Computed values

bare β-Si3N4 (0001) surface, N atom (bonded to H and 2 Si, and to Si of the surface) of intact adsorbed SiMe3(NHSiMe3), areal coverage of 0.67 per square nanometer
functional: HSE06 ΔSCF on r2SCAN+rVV10 geometries
remark: its lab check passed, but had no case like this; the surface is metastable, as it has a lower form; at best metastable, as a reacted form is lower
BE(N 1s) relative to E_vac of the surface prior to adsorption (single-line experimental calibration): 405.23 eV
N 1s binding energy shift relative to the substrate peak: 2.57 eV

hydroxylated (-111) surface of monoclinic HfO2 with 2.3 terminal and 2.3 bridging OH groups per nm², N atom (in C4H12N2Sn; bonded to 2 C and Sn, and to Hf of the surface) of the adsorbed product of the step O-H* + O-Sn(NMe2)3* → (O)2Sn(NMe2)2* + HNMe2 (earlier: Sn(NMe2)4 binds at O-H and loses NMe2 as HNMe2), areal coverage of 0.76 per square nanometer
functional: r2SCAN ΔSCF on r2SCAN+rVV10 geometries
remark: its lab check passed, but had no case like this; the product may have lower forms
BE(N 1s) relative to E_vac of the surface prior to adsorption (single-line experimental calibration): 403.65 eV

TiN(111) with a complete NH monolayer at the would-be N positions, N atom (in C6H18N3Zr; bonded to 2 C and Zr; accepting an H bond from N; one of 3 alike) of the adsorbed product of the step N-H* + Zr(NMe2)4 → N-Zr(NMe2)3* + HNMe2, areal coverage of 1.08 per square nanometer
functional: PBEsol ΔSCF on r2SCAN+rVV10 geometries
remark: its lab check passed, but had no case like this; an idealized termination; the product may have lower forms; the hole is probably overscreened in this small cell
binding energy of the N 1s photoemission line (zero at the Fermi level, calibrated using one measured line): 398.13 eV
N 1s binding energy shift relative to the substrate peak: 0.70 eV